| compound | symmetry | case | functional | result |
|---|---|---|---|---|
| TaAg | No. 65 | - | GGA-PBE | DOS within ~0.2 eV of EF 0.685 states/eV per atom; average Fermi velocity 5.596 10⁵ m/s |
| Pd₃Cu₃Sn₂ | No. 160 | with the lattice vectors of Co₃Cu₃Sn₂ | GGA-PBEsol | DOS within ~0.2 eV of EF 0.308 states/eV per atom |